Computed values

w-AlN, Ge substitutional on Al complexed with a vacancy on the N sublattice, q = +1, S = 1/2, approximate Cs symmetry by DD-PBE0 on HSE06 geometries → combined contribution of all aluminum atoms to the net spin magnetisation 0.45 electrons, combined contribution of all germanium atoms to the net spin magnetisation 0.23 electrons, combined contribution of all nitrogen atoms to the net spin magnetisation 0.33 electrons
sapphire (Al₂O₃), Ca substitutional on Al complexed with a Si substitutional on Al, charge state +1, total spin 1/2, approximate point group C1 by PBEsol on HSE06 geometries → combined contribution of all aluminum atoms to the net spin magnetisation -0.01 electrons, combined contribution of all calcium atoms to the net spin magnetisation 0.02 electrons, combined contribution of all oxygen atoms to the net spin magnetisation 0.99 electrons, combined contribution of all silicon atoms to the net spin magnetisation 0.00 electrons